DFT results

1. Ti2GaN, (11-20) film, thickness t ≈ 9 Å (ordered-cell indices), Zr substitution at the outermost Ti sites: HSE06 hybrid DFT density of states within about 0.2 eV of the Fermi energy 0.391 states/eV per atom, spin polarisation near the Fermi level 8.45 %, largest on-site spin moment 0.107 Bohr magnetons